compound	system	functional	result
orthorhombic antipolar ZrO2 (space group No. 61, Pbca) containing strontium on 3.12% of its cation sites and charge-balancing oxygen vacancies on 1.56% of its O sites	clamped to the polar phase's (111) plane at +2% biaxial strain, in its own lowest orientation, one quasi-random Zr31SrO63 cell	r2SCAN+rVV10	mean Bader charge of Sr 1.61 e; mean Bader charge of Zr 2.69 e; mean Bader charge of O -1.35 e
orthorhombic antipolar HfO2 (space group No. 61, Pbca) containing strontium on 3.12% of its cation sites and charge-balancing oxygen vacancies on 1.56% of its O sites	clamped to the polar phase's (111) plane at -3% biaxial strain, in its own lowest orientation, one quasi-random Hf31SrO63 cell	r2SCAN+rVV10	mean Bader charge of Sr 1.58 e; mean Bader charge of Hf 2.72 e; mean Bader charge of O -1.36 e